With r2SCAN+rVV10, we obtain for cubic perovskite TlMnCl3 [Pm-3m] a spin moment of Mn of 4.34 μB. Measurements on TlMnCl3 (phase not stated) find an ordered moment of 4.7 μB (for Mn, 4.2 K, neutron diffraction).